Simulation summary

[r2SCAN] Ba2F7HMo2O5 (space group P1): self-trapped hole (STH) level above Ev = 3.45 eV, self-trapped hole (STH) binding energy = 1.39 eV
[r2SCAN] RbCa2Mo2O8(OH)·H2O (space group P1): self-trapped hole (STH) level above Ev = 3.27 eV, self-trapped hole (STH) binding energy = 1.50 eV, O-centered hole polaron level depth = 3.27 eV
[r2SCAN] AlBeCuMgS4 (space group Pc): self-trapped hole (STH) level above Ev = 0.32 eV, self-trapped hole (STH) binding energy = 0.10 eV
[r2SCAN] BrClCs2F4Te (space group P2_1/c): self-trapped hole (STH) level above Ev = 2.26 eV, self-trapped hole (STH) binding energy = 0.93 eV
[r2SCAN] ordered Hf0.75Zr0.25O2 (space group P-1): self-trapped hole (STH) level above Ev = 1.28 eV, self-trapped hole (STH) binding energy = 0.39 eV, O-centered hole polaron level depth = 1.28 eV
[r2SCAN] Cl5CuK4 (space group P2_1/m): self-trapped hole (STH) level above Ev = 1.69 eV, self-trapped hole (STH) binding energy = 0.86 eV
[r2SCAN] Ga5V4O16(PO4)·H2O (space group P1): self-trapped hole (STH) level above Ev = 2.96 eV, self-trapped hole (STH) binding energy = 1.55 eV, O-centered hole polaron level depth = 2.96 eV
[r2SCAN] O2SY2 (space group Immm): self-trapped hole (STH) level above Ev = 1.58 eV, self-trapped hole (STH) binding energy = 0.53 eV
[r²SCAN+rVV10] Li2Mg22N7F25 (space group Amm2): self-trapped hole (STH) level above Ev = 2.84 eV, self-trapped hole (STH) binding energy = 1.33 eV
[r2SCAN] Hf7TiO16 (space group P-1): self-trapped hole (STH) level above Ev = 1.25 eV, self-trapped hole (STH) binding energy = 0.36 eV
[r2SCAN] ordered Sr0.5Ca0.5O2 (space group C2): self-trapped hole (STH) level above Ev = 2.34 eV, self-trapped hole (STH) binding energy = 0.98 eV
[r2SCAN] B7F12Hf2N7Rb4 (space group P1): self-trapped hole (STH) level above Ev = 2.82 eV, self-trapped hole (STH) binding energy = 0.25 eV
[r2SCAN] K2N2O5 (space group P-1): self-trapped hole (STH) level above Ev = 3.00 eV, self-trapped hole (STH) binding energy = 1.44 eV
[r2SCAN] AuO2Sr (space group C2/m): self-trapped hole (STH) level above Ev = 0.48 eV, self-trapped hole (STH) binding energy = 0.08 eV
[r2SCAN] O4SeTe (space group Ima2): self-trapped hole (STH) level above Ev = 1.41 eV, self-trapped hole (STH) binding energy = 0.54 eV
[r2SCAN] C3N6Y2 (space group R-3c): self-trapped hole (STH) level above Ev = 1.30 eV, self-trapped hole (STH) binding energy = 0.52 eV